Simulation summary

1. tetragonal BaTiO3(110) on a trigonal BaZnO2(01-12) substrate: r2SCAN+rVV10 work of separation 1.77 J/m², shortest distance across 1.89 Å, interface dipole -0.04 eV
2. interfacial Tl_Ge or Tl_Si defect in the Si0.5Ge0.5/Si(110) heterostructure, at a coverage of 0.6 × 10¹⁴ atoms cm⁻²: r2SCAN (remark: the alloy is an ordered stand-in) segregation energy (from the interior of Si) -0.16 eV, segregation energy (from the interior of Si0.5Ge0.5) 0.02 eV
3. ScB12 on Si(001): r2SCAN with HSE06 band edges (remark: this method failed its lab check) electron barrier 0.17 eV, hole barrier 0.95 eV
4. monoclinic CuAl(001) on a rock-salt NiO(100) substrate: r2SCAN+rVV10 (remark: this method failed a lab check: work of separation) work of separation 2.47 J/m²
5. Pb(111) on ZnO(11−20) (wurtzite structure): r2SCAN+rVV10 (remark: this method failed a lab check: a work of adhesion's change between two substrates) work of separation 0.73 J/m², work of adhesion (at most twice the metal's surface energy) 0.73 J/m², contact angle 56 degrees
6. hexagonal V2AlC(10-10) contact on tetragonal GeO2(100): r2SCAN+rVV10 with HSE06 band edges (remark: this method failed a lab check: a barrier's change between two metals on one substrate) electron barrier -0.06 eV, hole barrier 3.81 eV
7. film of LaPd3 on AlGaN2(0001): r2SCAN interface energy 1.26 J/m²
8. hexagonal La(0001) on an orthorhombic InS(010) substrate: r2SCAN+rVV10 (remark: this method failed a lab check: work of separation) work of separation 2.71 J/m²
9. Fe(110)/corundum-structured Ga2O3(0001) interface: r2SCAN+rVV10 (remark: this method failed a lab check: a work of adhesion's change between two substrates) work of separation 1.75 J/m², work of adhesion (at most twice the metal's surface energy) 1.75 J/m², contact angle 113 degrees
10. orthorhombic ZrGeTe4(010)/tetragonal AgYTe2(100) stack: r2SCAN+rVV10 with HSE06 band edges valence offset (film less substrate) 1.09 eV, conduction offset (film less substrate) 0.29 eV
11. tetragonal KN3(112) on a tetragonal BaTiO3(100) substrate: r2SCAN+rVV10 work of separation 0.84 J/m², shortest distance across 2.18 Å, interface dipole -1.31 eV
12. C2/c LaNbO4(010) on Cmc21 HfGeTe4(010): r2SCAN+rVV10 with HSE06 band edges valence offset (film less substrate) -3.00 eV, conduction offset (film less substrate) 1.61 eV
13. film of Er on 4H-SiC(000-1): r2SCAN interface energy 0.91 J/m²
14. substitutional S on the Si site at the C54-TiSi2(311)/Si(111) interface, at a coverage of 1.3 × 10¹⁴ atoms cm⁻²: HSE06 (remark: a lone dopant may differ; an idealized interface; the same calculation in r2SCAN failed its lab check) shift of the electron barrier (doped less clean) -0.03 eV
15. Pt(001)/Li2O(110) interface: r2SCAN+rVV10 (remark: this method failed a lab check: a work of adhesion's change between two substrates) work of separation 1.69 J/m², work of adhesion (at most twice the metal's surface energy) 1.69 J/m², contact angle 109 degrees
16. β-(AlxGa1−x)2O3 (x = 0.25)–β-(AlxGa1−x)2O3 (x = 0.375) heterointerface, strained to β-Al0.5Ga1.5O3 (−201): a dielectric-dependent hybrid + SOC electron barrier from the first layer into the second 0.244 eV, calculated first layer's gap 5.554 eV, calculated second layer's gap 5.886 eV
17. antiperovskite Ti3AlC(100) on an orthorhombic BaCu2Se2(100) substrate: r2SCAN+rVV10 shortest distance across 2.43 Å, interface dipole -0.77 eV
18. film of C49-TiSi2 on Ge(111): r2SCAN interface energy 0.85 J/m²
19. hexagonal LaCu2(10-11) on a hexagonal GaN(10-10) substrate: r2SCAN+rVV10 shortest distance across 2.30 Å, interface dipole -1.74 eV
20. antiperovskite Ti3AlC(111) on a rhombohedral Ba3As2O8(0001) substrate: r2SCAN+rVV10 (remark: this method failed a lab check: work of separation) work of separation 2.47 J/m²
21. tetragonal Ta2Se(001) on a cubic InAs(110) substrate: r2SCAN+rVV10 shortest distance across 3.39 Å, interface dipole -0.38 eV
22. rhombohedral AlF3(11-20) on an orthorhombic antiperovskite Sr3SiO(100) substrate: r2SCAN+rVV10 work of separation 0.94 J/m², shortest distance across 2.40 Å, interface dipole 3.97 eV
23. Ni(111)/rutile-structured SiO2(100) interface: r2SCAN+rVV10 with HSE06 band edges electron barrier 3.61 eV; vs observed: Ni on SiO2 (amorphous): Schottky barrier for electrons 3.7 eV (typical value)
24. trigonal PtSe2(0001) on a cubic Ag2O(110) substrate: r2SCAN+rVV10 (remark: this method failed a lab check: work of separation) work of separation 0.67 J/m²
25. a-Si3N4 gate dielectric on AlGaAs2: r2SCAN (remark: a learned potential made the glass; this method failed its lab check) insulator density 2.773 g/cm³, insulator's optical permittivity 3.871
26. film of Rh2P on β-Ga2O3(001): r2SCAN interface energy 1.92 J/m²
27. delafossite PtCoO2(0001) on a cubic LaRu2(111) substrate: r2SCAN+rVV10 work of separation 4.38 J/m², shortest distance across 2.58 Å, contact potential 2.83 eV
28. cubic TaN(100) on a ferroelectric orthorhombic HfO2(100) substrate: r2SCAN+rVV10 shortest distance across 2.08 Å, interface dipole -1.09 eV
29. Ru(11-20)–1L WSi2N4 interface: r2SCAN+rVV10 with HSE06 band edges (remark: this method failed a lab check: a barrier's change between two contacts, against spectra) electron barrier 0.615 eV, hole barrier 2.079 eV
30. Ni(001)/Y2SiO5(−111) interface: r2SCAN+rVV10 with HSE06 band edges electron barrier 2.79 eV
31. film of Er5Si3 on Si(100), with Sr segregation: r2SCAN interface energy 0.45 J/m²
32. cubic AlP(111)A/cubic AlAs(111)B stack, fit 4: r2SCAN+rVV10 (remark: not checked against measurements) valence offset (film less substrate) -0.67 eV, conduction offset (film less substrate) -0.46 eV